First-principles data

With DFT (PBEsol), we obtain for Ir$_{3}$PtAl$_{4}$ (#123) (remark: without LO-TO splitting) a highest phonon wavenumber at q = 0 (without LO–TO splitting) of 429 cm-1.
With BLYP, we obtain for AuSe$_{2}$ (#194) a density of states within about 0.2 eV of the Fermi energy of 0.615 states/eV per atom.